Computed values

cubic perovskite CaTiO3 was studied in HSE06 hybrid DFT, where its lattice constant a equals 3.842 Å. Measurements on it find a = 3.81 Å (E2_1 (perovskite type)).
Heusler Ru2TiSn was studied in r2SCANh, where its theoretical band gap equals 0.63 eV.
chalcopyrite CuGaS2 was studied in revTPSS, where its lattice constant a equals 5.333 Å and its lattice constant c equals 10.549 Å. In the lab, it shows a = 5.35 Å (chalcopyrite, 300 K).
cubic diamond (C) was studied in vdW-DF3-opt2 (remark: the same as without the splitting, since it has no polar mode), where its highest phonon at Γ with LO-TO splitting equals 1298 cm⁻¹. Experiment gives it a zone-centre LO phonon of 39.96 THz (diamond).